Sr4BiSbO in I4mm / HSE06 / calculated energy band gap: 1.52 eV
MnAl2I6Br2 in C2/m / HSE06 / calculated energy band gap: 3.78 eV
RbBiO2 in C2/c, no. 15 / HSE06 / calculated energy band gap: 3.06 eV
Ca2MgF6 in P42/mnm, no. 136 / HSE06 / calculated energy band gap: 9.04 eV